* amorphous SiO2 with 1.4 free OH per nm², etch step (*O)3Si(OH) + H2O(g) → (*O)2Si(OH)2 + *OH (H2O breaking the Si-O back bond), at the Si that starts bonded to O at 1.62, O at 1.63, O at 1.65 and O at 1.66 Å, whose 1.66 Å bond breaks, 1.45 nm² cell: r2SCAN+rVV10 (remark: one patch of a glass that a learned potential made; one site of one small amorphous model; the surface is metastable, as it has a lower form) calculated energy gap E_g of the thin slab with its surface states prior to the reaction 5.79 eV, calculated electronic gap of the thin slab model with surface-bound products, counting surface states 6.00 eV